compound  symmetry  case  method  remark  result  expt.
NaZnHBr2  Pmmm  at p = 15 GPa  DFT-PBE  -  hole conductivity effective mass (directional harmonic mean) 0.700 mₑ  -
Pb2ZrNbO6  P4/mmm  at p = 9 GPa  LAK  -  Fermi-level density of states 0.395 states/eV per atom  -
LiInSe2  Pna21  -  PBE0@PBE  -  calculated E_gap 3.12 eV  band gap = 2.85 eV
CoAg2  P-3m1  -  DFT-PBE  not the ground state  near-Fermi-level density of states (DOS, window half-width ≈ 0.2 eV) 0.821 states/eV per atom; Fermi velocity averaged over the Fermi surface 4.015 10⁵ m/s; spin polarisation in the vicinity of the Fermi level -65.25 %; largest atomic spin magnetic moment 1.774 Bohr magnetons  -